Calculated properties

Q: What does WC give for intermetallic Sr₂Rh (Fm-3m)?
A: The D(E) averaged from about 0.4 eV below to about 0.4 eV above E_F is 0.713 states/eV per atom.

Q: What does r²SCAN give for intermetallic Mn₄Al₂InGa (P4/mmm) (SL with (m, n) = (2, 2))?
A: The D(E) averaged from about 0.4 eV below to about 0.4 eV above E_F is 0.574 states/eV per atom, the spin polarization near the Fermi level is -35.41 % and the highest spin moment of any atom is 3.566 Bohr magnetons.

Task: estimate the PBEsol result for intermetallic TiTaRe₂Mo₂ (Imm2) (SL with (m, n) = (1, 1)).
Answer: D(E) averaged from about 0.4 eV below to about 0.4 eV above E_F 1.054 states/eV per atom

Q: What does r²SCAN give for NbVC2 (Pmmm) (3 + 3 superlattice)?
A: The D(E) averaged from about 0.4 eV below to about 0.4 eV above E_F is 0.486 states/eV per atom.

Q: What does HSE06 give for Cu₃FeSe₂S₂ (Cmm2) (SL with (m, n) = (1, 1))?
A: The D(E) averaged from about 0.4 eV below to about 0.4 eV above E_F is 0.334 states/eV per atom, the spin polarization near the Fermi level is 84.51 % and the highest spin moment of any atom is 3.469 Bohr magnetons.

Task: estimate the WC result for In₄TeS (Cm) (SL with (m, n) = (1, 1)).
Answer: D(E) averaged from about 0.4 eV below to about 0.4 eV above E_F 0.321 states/eV per atom

Q: What does LDA give for intermetallic Pt₂In₃Ga (Pn-3m) (remark: doubtful)?
A: The D(E) averaged from about 0.4 eV below to about 0.4 eV above E_F is 0.372 states/eV per atom.

Q: What does LDA give for intermetallic MnCo₂Al₄ (P4/mmm) (remark: not the ground state)?
A: The D(E) averaged from about 0.4 eV below to about 0.4 eV above E_F is 0.667 states/eV per atom, the spin polarization near the Fermi level is -36.46 %, the highest spin moment of any atom is 1.292 Bohr magnetons, the magnetocrystalline anisotropy energy (positive for an easy axis) is 0.016 meV per atom, the volumetric magnetocrystalline anisotropy K_mc (positive for easy axis, negative for easy plane) is 0.198 MJ/m³ and the μ_orb of the most magnetic element is 0.043 Bohr magnetons.